{"formula": "Ti3CoRu2Si3", "sg": "Amm2", "xc": "SG4", "remark": "doubtful: the cell and its end members may not have kept one structure", "energy of mixing ΔE_mix (reference states: TiCoSi and TiRuSi, both in space group P-62m) [meV atom⁻¹]": 7.795}